When triclinic Hf7O16Ti (space group P-1) is calculated with HSE06, the density is 9.48 g/cm^3 and the decomposition energy (negative if stable) is 20 meV/atom.
We ran r2SCAN+rVV10 on orthorhombic Na2PtTe2 (space group Cmc2_1) and found that its modulus of rigidity (G) is 10 GPa and its E is 28 GPa.